Computed values

Q: What does r²SCAN give for LaRe<sub>2</sub>Si<sub>2</sub> [Imma]?
A: The bulk elastic modulus is 149 GPa.

Q: What does r²SCAN give for TaNb2Ge6 [C222]?
A: The bulk elastic modulus is 158 GPa.

Q: What does r²SCAN give for MnPd12In3 [P4/mmm]?
A: The bulk elastic modulus is 161 GPa.

Q: What does r²SCAN give for NbNiRuCu [Pmmm]?
A: The bulk elastic modulus is 230 GPa.

Q: What does r²SCAN give for La<sub>2</sub>Ir<sub>3</sub>PdGe<sub>4</sub> [P-4m2]?
A: The bulk elastic modulus is 149 GPa.

Q: What does r2SCAN+rVV10 give for C5H4CoNO3P [P21/c]?
A: The bulk elastic modulus is 25 GPa.

Task: estimate the r²SCAN result for CaAuAl [Pnma].
Answer: bulk elastic modulus 74 GPa

Q: What does r²SCAN give for K<sub>3</sub>(HF)<sub>2</sub>(HSO<sub>4</sub>)(SO<sub>4</sub>) [C2]?
A: The bulk elastic modulus is 24 GPa.

Q: What does r²SCAN give for AuRu(SO<sub>4</sub>)<sub>2</sub> [P-1]?
A: The bulk elastic modulus is 37 GPa.

Task: estimate the r2SCAN+rVV10 result for Ba<sub>2</sub>(H<sub>2</sub>PO<sub>3</sub>)<sub>2</sub>(C<sub>2</sub>O<sub>4</sub>) [C2/c].
Answer: bulk elastic modulus 53 GPa

Task: estimate the r²SCAN result for YPt<sub>3</sub>Ga<sub>2</sub> [P6<sub>3</sub>/mmc].
Answer: bulk elastic modulus 153 GPa

Q: What does r2SCAN+rVV10 give for BaCaAu2Sb2 [P-3m1]?
A: The bulk elastic modulus is 57 GPa.